DFT results

HSE06 gives Ca2PdPtAu2Al4 (space group Amm2) a bulk modulus of 85 GPa. PET-OMAD-S (machine-learned potential) gives MgRh$_5$Zn$_4$ (space group P4/mmm) a bulk modulus of 170 GPa. r2SCAN gives the neutral point defect Zr$_{Ga}$ in ZrFeRhGa (space group F-43m) (calculated in a cell of 32 atoms) a mean outward shift of the defect site's first shell of neighbours of -0.005 Å and a largest shift of a host atom of 0.066 Å. SCAN+rVV10 predicts that the point defect Sb$_{Se}$ (site 1 of 3) in TaW$_3$S$_2$Se$_6$ (space group P-6m2) (site fraction 1/18) has a density of states within about 0.4 eV of the Fermi level of 0.199 states/eV per atom. HSE06 gives the Pd$_3$S$_2$(10-11) surface (space group R32) (film thickness 4.4 Å) (remark: doubtful: it includes the strain energy of another functional's geometry) a surface energy of 0.50 J/m2. MACE-MPA-0 (machine-learned potential) gives the Fe$_2$Pd$_8$Ag(100) surface (space group C2/m) (film thickness 19.8 Å) a surface energy of 1.75 J/m2. HSE12 gives the Mn$_4$Co$_3$Ni(100) surface (space group I4/mmm) (film thickness 4.0 Å) a net magnetic moment of 2.90 μB/atom. BLYP gives the point defect Sb$_{Sn}$ in SnGe$_5$SeTe$_5$ (space group P1) (site fraction 1/4) (remark: doubtful: it includes the strain energy of another functional's geometry) a substitution energy of 1.26 eV. r2SCAN gives Au$_3$SbBi$_2$ (space group Cmcm) a volume of 24.9 Å³/atom. HSE06 gives the Ca$_2$MgRh$_3$(10-10) surface (space group P6$_3$/mmc) (film thickness 4.7 Å) a work function of 2.75 eV. r2SCAN predicts that Ag substituting for Zn in ZnAu2F8 (space group P21/c) (1 in 4) has a net spin moment of the cell of 1 μB and a largest spin moment on one atom of 0.559 μB. PET-MAD-S 1.6 (machine-learned potential) predicts that the point defect Se$_{Cd}$ in stannite Cu$_2$CdGeTe$_4$ (site fraction 1/4) has a substitution energy of 2.15 eV. r2SCAN gives the Cd$_2$SeTe(010) surface (space group Cm) (film thickness 6.7 Å) a surface energy of 0.28 J/m2. HSE06 predicts that the neutral point defect V$_{Ir}$ in Ru$_2$IrSi$_3$ (space group P4/mmm) (calculated in a cell of 24 atoms) has a density of states within about 0.4 eV of the Fermi level of 0.150 states/eV per atom. r2SCAN predicts that La3Pt2CuIn3 (space group P-62m) has a volume of 23.8 Å³/atom. Experiment gives undoped Al2O3 (α, R-3c) a band gap of 8.8 eV (direct). HSE06 predicts that the point defect Cu$_{Al}$ in sapphire (aluminium oxide) (site fraction 1/16) has a computed widest gap near the Fermi level of 4.863 eV, a computed gap between filled and empty levels of 3.082 eV, a net spin moment of the cell of 2 μB and a largest spin moment on one atom of 1.033 μB. HSE06 predicts that a neutral Li vacancy (site 1 of 3) in Li5NbO5 (space group C2/c) (44-atom cell) (remark: doubtful: the run may have ended in a false, metastable or unconverged electronic or spin state) has a computed widest gap near the Fermi level of 4.508 eV, a computed gap between filled and empty levels of 0.000 eV and a largest spin moment on one atom of 0.267 μB. MGGAC predicts that a neutral C vacancy in Nb4MoCN4 (space group P3m1) (40-atom cell) has a density of states within about 0.4 eV of the Fermi level of 0.243 states/eV per atom. LDA+U gives Cs$_2$CuMnI$_3$Cl$_3$ (space group Fmm2) a net magnetic moment of 0.40 μB/atom. HISS predicts that the neutral point defect V$_{Ca}$ in Ca$_2$Rh (space group I4/mcm) (calculated in a cell of 24 atoms) has a density of states within about 0.4 eV of the Fermi level of 0.431 states/eV per atom. r2SCAN predicts that the point defect Ge$_{N}$ (next to 3 Zr) in Zr$_3$Si$_3$N$_8$ (space group R3) (site fraction 1/16) has a substitution energy of 7.01 eV. r2SCAN gives RuZn$_4$ (space group I4/m) a lattice constant a of 6.294 Å, a lattice constant c of 3.439 Å, a density of 8.837 g/cm³, a mean distance to the nearest neighbour of 2.593 Å and a shortest distance between two atoms of 2.586 Å. r2SCAN gives Mg$_2$SnSiAs$_4$ (space group I-4) a hole mass (harmonic mean over directions) of 0.299 m_e. HSE06 gives the Y$_2$ScIn$_3$Se$_6$(010) surface (space group C2/m) (film thickness 12.0 Å) a computed band gap of 1.31 eV.